Calculated properties

compound & space group & theory & result \\
\hline
tetragonal Am$_2$Bi & I4/mmm & r²SCAN+rVV10 & formation enthalpy -0.77 eV/atom \\
orthorhombic Pd$_3$Cu$_2$Si & Cmmm & r2SCAN & real part of the relative permittivity at 633 nm -6.5; imaginary part of the relative permittivity at 633 nm 16 \\
tetragonal Rb$_2$ZnSnSe$_4$ & I$\bar{4}$2m & r²SCAN+rVV10 & occupation n_4p per Rb atom 6.0; normalized first moment of the occupied Rb 4p projected density of states about the VBM -10.47 eV; occupation n_3d per Zn atom 10; normalized first moment of the occupied Zn 3d projected density of states about the VBM -5.91 eV; occupation n_5s per Sn atom 1.3; normalized first moment of the occupied Sn 5s projected density of states about the VBM -7.54 eV \\
triclinic C$_{15}$H$_{12}$N$_4$O & P$\bar{1}$ & HSE06 & calculated smallest valence-to-conduction band separation at the same k-point 3.21 eV; calculated band gap in the presence of spin-orbit coupling 3.21 eV \\
orthorhombic HfGa$_2$ & Imma & r2SCAN & Hf 5d projected DOS at the Fermi level (states/eV per Hf atom) 0.34; Ga 4s projected DOS at the Fermi level (states/eV per Ga atom) 0.012; Ga 4p projected DOS at the Fermi level (states/eV per Ga atom) 0.076 \\
AcPuN3 & C2/m & HSE06 & calculated energy band gap 1.72 eV \\
orthorhombic Ca$_3$Ag$_2$ & Immm & r2SCAN & first-neighbor distance r(Ag–Ag) 2.76 Å; nearest-neighbour Ca–Ag distance 3.07 Å \\
tetragonal Hf$_2$MnZn & P4/mmm & r2SCAN & absolute value of eQV_zz/h at the manganese nucleus 20.5 MHz; highest-frequency Mn NQR line 6.16 MHz; EFG V$_{zz}$ (Zn) -0.05 ×10²¹ V/m²; asymmetry parameter η of the Zn EFG tensor 0.00; absolute value of eQV_zz/h at the zinc nucleus 0.146 MHz; highest-frequency Zn NQR line 0.044 MHz \\
orthorhombic Sc$_2$Ru$_3$Si$_5$ & Ibam & r2SCAN & maximum ρλ over the transport axes 190 ×10⁻¹⁶ Ω m² \\
orthorhombic Sr$_3$Pt$_4$Al$_4$ & Cmcm & r2SCAN & Drude plasma frequency 2.92 eV; Fermi velocity v$_F$ (rms) 3.90 ×10⁵ m/s; product of electrical resistivity ρ and carrier mean free path λ 24.7 ×10⁻¹⁶ Ω m²; lowest free-carrier plasma energy 2.59 eV; largest principal plasma frequency 3.11 eV; electrical resistivity times electron mean free path (ρ·λ) for transport along the best axis 22.4 ×10⁻¹⁶ Ω m² \\
tetragonal La$_2$Ni$_3$AgGa$_4$ & P$\bar{4}$m2 & r2SCAN & width of the energy range where the principal components of Re ε differ in sign 0.00 eV; avg. Im ε$_{inter}$ for λ from 800 to 2500 nm 38 \\
RbCu2HgCl6 & P-1 & r²SCAN+U+rVV10 & occupation n_4p per Rb atom 6.0; normalized first moment of the occupied Rb 4p projected density of states about the VBM -10.22 eV; occupation n_3d per Cu atom 9.6; normalized first moment of the occupied Cu 3d projected density of states about the VBM -2.78 eV; occupation n_5d per Hg atom 9.9; normalized first moment of the occupied Hg 5d projected density of states about the VBM -6.85 eV \\
monoclinic TlAgPu$_2$Br$_8$ & P2/m & r²SCAN+rVV10 & magnetization M 0.00 μB per atom \\
tetragonal Pt$_5$InTe & P4/mmm & r2SCAN & width of the energy range where the principal components of Re ε differ in sign 0.00 eV; avg. Im ε$_{inter}$ for λ from 800 to 2500 nm 37 \\
tetragonal ordered Hf$_{0.5}$Ti$_{0.5}$FeRhAl & P$\bar{4}$m2 & r2SCAN & single-crystal elastic constant C11 374 GPa; single-crystal elastic constant C12 120 GPa; single-crystal elastic constant C13 120 GPa; single-crystal elastic constant C33 377 GPa; single-crystal elastic constant C44 127 GPa; single-crystal elastic constant C66 130 GPa \\
cesium bisulfate & P2$_{1}$/c, #14 & r2SCAN & absolute value of eQV_zz/h at the hydrogen nucleus 0.161 MHz; highest-frequency H NQR line 0.127 MHz; EFG V$_{zz}$ (S) 5.75 ×10²¹ V/m²; asymmetry parameter η of the S EFG tensor 0.45; absolute value of eQV_zz/h at the sulfur nucleus 9.65 MHz; highest-frequency S NQR line 4.99 MHz \\
rhombohedral ordered Sr$_{0.25}$Ca$_{0.75}$Pd$_2$ & R3m & r2SCAN & shear modulus 37.4 GPa; Young modulus 99.9 GPa; ν 0.33; crystal density 7.65 g/cc; bulk modulus of elasticity 101 GPa; elastic anisotropy index Aᵁ 0.30 \\
tetragonal Ni$_2$PtAl & P4/mmm & r2SCAN & volume scaling exponent of the magnetic moment 1.06; bulk modulus of elasticity 214 GPa \\
AgTe2F11 & Ima2 & r2SCAN & occupation n_2p per F atom 5.5; normalized first moment of the occupied F 2p projected density of states about the VBM -5.12 eV \\
NaNi(CO3)2 & R-3 & r²SCAN+U & magnetization M 0.10 μB per atom \\
tetragonal Ca$_2$Ni$_4$CuGe$_3$ & P$\bar{4}$m2 & r2SCAN & occupation n_4p per Ge atom 3.4; occupied Ge 4p band centre relative to E$_F$ -3.30 eV \\
Ti2TaO6 & C2/m & r²SCAN+U & average volume per atom 10.7 Å3/atom \\
Sr4Bi6O19 & I23 & HSE06 & calculated energy band gap 1.53 eV \\
C8H7N9O8 & P-1 & r²SCAN+rVV10 & average partial charge on carbon by Bader partitioning 0.63 e; average partial charge on hydrogen by Bader partitioning 0.14 e; average partial charge on oxygen by Bader partitioning -0.48 e; average partial charge on nitrogen by Bader partitioning -0.24 e \\